Computed values

When Pt4In (001) (space group Imma, No. 74) (20.8 Å thin film) is calculated with HSE06, the calculated band gap is 0.00 eV.
We ran LDA on monoclinic aluminum orthoniobate (space group C2/m, No. 12) and found that its calculated band gap is 3.55 eV.
When CrRh3 (space group P6_3/mmc, No. 194) is calculated with PBEsol+DMFT, the calculated band gap is 0.00 eV.
When a (110)-oriented film of Zr4NS (~8 Å thick ({100} of the parent tetragonal lattice), outermost S replaced by Se) is calculated with HISS+SOC, the calculated band gap is 0.00 eV.
When Sc3Se (001) (space group Cmcm, No. 63) (12.7 Å thin film) is calculated with HSE06, the calculated band gap is 0.00 eV.
We ran BEEF-vdW on Ga2PAs (space group Pmc2_1, No. 26) and found that its calculated band gap is 0.74 eV. Experimentally, GaP0.5As0.5 (alloy, F-43m) has a band gap of 2.05 eV.
We ran LDA on Cd3Zn2S5 (100) (space group Imm2, No. 44) (4.0 Å thin film) and found that its calculated band gap is 2.55 eV.
We ran PBEsol on VMo (001) (space group P4/nmm, No. 129) (12.2 Å thin film) and found that its calculated band gap is 0.00 eV.
We ran rVV10 on Li2TeCl6 (space group P-31m) and found that its calculated band gap is 2.54 eV.
When SrAuBi (space group F-43m, No. 216) is calculated with HSEsol, the calculated band gap is 0.00 eV.
We ran HSE06 on TaNbVW (110) (space group F-43m, No. 216) (6.7 Å thin film) and found that its calculated band gap is 0.00 eV.
We ran HSE06 on Ir3Co (100) (space group I4/mmm, No. 139) (3.7 Å thin film) and found that its calculated band gap is 0.00 eV.